r2SCAN run on SmPdIn (#189) finished: unscreened plasma energy ħω_pl = 3.5 eV, root-mean-square Fermi velocity = 0.29 ×10⁶ m/s, electronic density of states N(EF) for both spin directions = 1.29 per eV per atom, EPC constant λ = 1.10, transport electron-phonon coupling constant = 0.94, phonon energy at which the cumulative transport electron-phonon coupling reaches half its total = 11 meV
PBEsol + spin-orbit coupling run on ordered Hf0.5Zr0.5C (#166) finished: unscreened plasma energy ħω_pl = 3.2 eV, root-mean-square Fermi velocity = 0.63 ×10⁶ m/s, Allen–Dynes logarithmically averaged phonon energy = 41 meV, ħω̄_2 = 52 meV, λ⟨ω²⟩ = 440 meV², phonon energy at which the cumulative electron-phonon coupling λ(ω) reaches half its total = 58 meV
r2SCAN run on ordered Zr0.5Ti0.5N (#166) finished: unscreened plasma energy ħω_pl = 7.5 eV, root-mean-square Fermi velocity = 0.77 ×10⁶ m/s, Allen–Dynes logarithmically averaged phonon energy = 30 meV, ħω̄_2 = 38 meV, λ⟨ω²⟩ = 1200 meV², phonon energy at which the cumulative electron-phonon coupling λ(ω) reaches half its total = 27 meV
PBEsol + spin-orbit coupling run on Pt2RhSn (#123) finished: ωp (E ∥ a) = 3.1 eV, Drude plasma energy ħω_p in the c direction = 3.8 eV
r2SCAN run on NdZn5 (#191) finished: ωp (E ∥ a) = 4.3 eV, Drude plasma energy ħω_p in the c direction = 5.2 eV
r2SCAN run on Hf2N (#164) finished: ωp (E ∥ a) = 4.1 eV, Drude plasma energy ħω_p in the c direction = 4.5 eV
r2SCAN run on 1H-CaAlSi finished: unscreened plasma energy ħω_pl = 4.3 eV, root-mean-square Fermi velocity = 0.71 ×10⁶ m/s, Allen–Dynes logarithmically averaged phonon energy = 11 meV, ħω̄_2 = 16 meV, λ⟨ω²⟩ = 230 meV², phonon energy at which the cumulative electron-phonon coupling λ(ω) reaches half its total = 8.4 meV
r2SCAN run on Zr3S (#63) finished: unscreened plasma energy ħω_pl = 2.6 eV, root-mean-square Fermi velocity = 0.32 ×10⁶ m/s, electronic density of states N(EF) for both spin directions = 0.49 per eV per atom, EPC constant λ = 0.41, transport electron-phonon coupling constant = 0.41, phonon energy at which the cumulative transport electron-phonon coupling reaches half its total = 18 meV
r2SCAN run on La3Ga (#221) finished: unscreened plasma energy ħω_pl = 4.3 eV, root-mean-square Fermi velocity = 0.36 ×10⁶ m/s, Allen–Dynes logarithmically averaged phonon energy = 5.2 meV, ħω̄_2 = 6.3 meV, λ⟨ω²⟩ = 150 meV², phonon energy at which the cumulative electron-phonon coupling λ(ω) reaches half its total = 4.7 meV
PBEsol + spin-orbit coupling run on BaPtSn3 (#107) finished: unscreened plasma energy ħω_pl = 3.9 eV, root-mean-square Fermi velocity = 0.69 ×10⁶ m/s, electronic density of states N(EF) for both spin directions = 0.32 per eV per atom, EPC constant λ = 0.30, transport electron-phonon coupling constant = 0.29, phonon energy at which the cumulative transport electron-phonon coupling reaches half its total = 10 meV
PBEsol + spin-orbit coupling run on SrSn (#63) finished: ωp (E ∥ a) = 2.8 eV, plasma frequency along the b axis = 1.9 eV, Drude plasma energy ħω_p in the c direction = 3.4 eV
r2SCAN run on SrMg (#221) finished: unscreened plasma energy ħω_pl = 4.7 eV, root-mean-square Fermi velocity = 0.60 ×10⁶ m/s, Allen–Dynes logarithmically averaged phonon energy = 11 meV, ħω̄_2 = 14 meV, λ⟨ω²⟩ = 61 meV², phonon energy at which the cumulative electron-phonon coupling λ(ω) reaches half its total = 15 meV
r2SCAN run on inverse perovskite Lu3InN finished: unscreened plasma energy ħω_pl = 3.4 eV, root-mean-square Fermi velocity = 0.49 ×10⁶ m/s, Allen–Dynes logarithmically averaged phonon energy = 17 meV, ħω̄_2 = 26 meV, λ⟨ω²⟩ = 150 meV², phonon energy at which the cumulative electron-phonon coupling λ(ω) reaches half its total = 15 meV
r2SCAN run on Y2Au2In (P4/mbm) finished: unscreened plasma energy ħω_pl = 4.0 eV, root-mean-square Fermi velocity = 0.45 ×10⁶ m/s, electronic density of states N(EF) for both spin directions = 0.70 per eV per atom, EPC constant λ = 0.59, transport electron-phonon coupling constant = 0.72, phonon energy at which the cumulative transport electron-phonon coupling reaches half its total = 8.3 meV
r2SCAN run on LaNi2As2 (P4/nmm) finished: unscreened plasma energy ħω_pl = 3.7 eV, root-mean-square Fermi velocity = 0.48 ×10⁶ m/s, Allen–Dynes logarithmically averaged phonon energy = 5.8 meV, ħω̄_2 = 9.4 meV, λ⟨ω²⟩ = 92 meV², phonon energy at which the cumulative electron-phonon coupling λ(ω) reaches half its total = 5.2 meV
r2SCAN run on La4As3 (I-43d) finished: unscreened plasma energy ħω_pl = 2.2 eV, root-mean-square Fermi velocity = 0.22 ×10⁶ m/s, Allen–Dynes logarithmically averaged phonon energy = 10 meV, ħω̄_2 = 12 meV, λ⟨ω²⟩ = 120 meV², phonon energy at which the cumulative electron-phonon coupling λ(ω) reaches half its total = 9.8 meV
PBEsol + spin-orbit coupling run on WAlB (Cmcm) finished: unscreened plasma energy ħω_pl = 3.2 eV, root-mean-square Fermi velocity = 0.49 ×10⁶ m/s, Allen–Dynes logarithmically averaged phonon energy = 24 meV, ħω̄_2 = 36 meV, λ⟨ω²⟩ = 330 meV², phonon energy at which the cumulative electron-phonon coupling λ(ω) reaches half its total = 20 meV
PBEsol + spin-orbit coupling run on Zr6AuIn (Pm-3) finished: unscreened plasma energy ħω_pl = 3.3 eV, root-mean-square Fermi velocity = 0.32 ×10⁶ m/s, electronic density of states N(EF) for both spin directions = 0.85 per eV per atom, EPC constant λ = 0.40, transport electron-phonon coupling constant = 0.39, phonon energy at which the cumulative transport electron-phonon coupling reaches half its total = 16 meV
PBEsol + spin-orbit coupling run on Ta8Rh (#139) finished: ωp (E ∥ a) = 4.2 eV, Drude plasma energy ħω_p in the c direction = 6.5 eV
r2SCAN run on ScGe (#63) finished: unscreened plasma energy ħω_pl = 4.0 eV, root-mean-square Fermi velocity = 0.50 ×10⁶ m/s, Allen–Dynes logarithmically averaged phonon energy = 20 meV, ħω̄_2 = 23 meV, λ⟨ω²⟩ = 140 meV², phonon energy at which the cumulative electron-phonon coupling λ(ω) reaches half its total = 22 meV
PBEsol + spin-orbit coupling run on TaRu3 (I4/mmm) finished: unscreened plasma energy ħω_pl = 5.9 eV, root-mean-square Fermi velocity = 0.44 ×10⁶ m/s, Allen–Dynes logarithmically averaged phonon energy = 17 meV, ħω̄_2 = 19 meV, λ⟨ω²⟩ = 240 meV², phonon energy at which the cumulative electron-phonon coupling λ(ω) reaches half its total = 18 meV
r2SCAN run on Y4SiSe2S (P2/m) finished: unscreened plasma energy ħω_pl = 4.1 eV, root-mean-square Fermi velocity = 0.69 ×10⁶ m/s, Allen–Dynes logarithmically averaged phonon energy = 18 meV, ħω̄_2 = 21 meV, λ⟨ω²⟩ = 130 meV², phonon energy at which the cumulative electron-phonon coupling λ(ω) reaches half its total = 17 meV
PBEsol + spin-orbit coupling run on Hf3AlN (#63) finished: ωp (E ∥ a) = 5.5 eV, plasma frequency along the b axis = 1.9 eV, Drude plasma energy ħω_p in the c direction = 3.1 eV
r2SCAN run on PrB2C2 (#127) finished: unscreened plasma energy ħω_pl = 5.1 eV, root-mean-square Fermi velocity = 0.78 ×10⁶ m/s, electronic density of states N(EF) for both spin directions = 0.19 per eV per atom, EPC constant λ = 0.43, transport electron-phonon coupling constant = 0.46, phonon energy at which the cumulative transport electron-phonon coupling reaches half its total = 36 meV
PBEsol + spin-orbit coupling run on YRu4Sn6 (#121) finished: ωp (E ∥ a) = 1.5 eV, Drude plasma energy ħω_p in the c direction = 1.6 eV
PBEsol + spin-orbit coupling run on Ba2BiSb2 (#71) finished: unscreened plasma energy ħω_pl = 3.3 eV, root-mean-square Fermi velocity = 0.61 ×10⁶ m/s, electronic density of states N(EF) for both spin directions = 0.41 per eV per atom, EPC constant λ = 0.83, transport electron-phonon coupling constant = 0.96, phonon energy at which the cumulative transport electron-phonon coupling reaches half its total = 7.1 meV
r2SCAN run on anti-Th3P4-type La4Sb3 finished: unscreened plasma energy ħω_pl = 2.1 eV, root-mean-square Fermi velocity = 0.21 ×10⁶ m/s, electronic density of states N(EF) for both spin directions = 1.20 per eV per atom, EPC constant λ = 0.69, transport electron-phonon coupling constant = 0.71, phonon energy at which the cumulative transport electron-phonon coupling reaches half its total = 9.4 meV
r2SCAN run on Sc4AgGa3 (#123) finished: ωp (E ∥ a) = 2.9 eV, Drude plasma energy ħω_p in the c direction = 3.0 eV
PBEsol + spin-orbit coupling run on Y3Ir2AuIn3 (P-62m) finished: ωp (E ∥ a) = 2.6 eV, Drude plasma energy ħω_p in the c direction = 4.6 eV
r2SCAN run on TiW (Amm2) finished: unscreened plasma energy ħω_pl = 4.5 eV, root-mean-square Fermi velocity = 0.38 ×10⁶ m/s, electronic density of states N(EF) for both spin directions = 0.90 per eV per atom, EPC constant λ = 0.52, transport electron-phonon coupling constant = 0.49, phonon energy at which the cumulative transport electron-phonon coupling reaches half its total = 19 meV
PBEsol run on Gd2Co2Al (#71) finished: spin-resolved plasma frequency (majority channel) = 2.1 eV, majority-spin electronic density of states N_↑(EF) = 0.41 per eV per atom, EPC constant λ (majority spin) = 0.64, spin-resolved λtr for the majority channel = 0.59, minority-spin plasma energy = 2.1 eV, minority-spin density of states at the Fermi level = 0.37 per eV per atom
r2SCAN run on LaPdAu4 (P-6m2) finished: unscreened plasma energy ħω_pl = 4.7 eV, root-mean-square Fermi velocity = 0.62 ×10⁶ m/s, electronic density of states N(EF) for both spin directions = 0.44 per eV per atom, EPC constant λ = 0.65, transport electron-phonon coupling constant = 0.64, phonon energy at which the cumulative transport electron-phonon coupling reaches half its total = 4.5 meV